With PBEsol, we obtain for GaRu2P [P4/mmm, No. 123] a formation enthalpy of -0.5 eV/atom.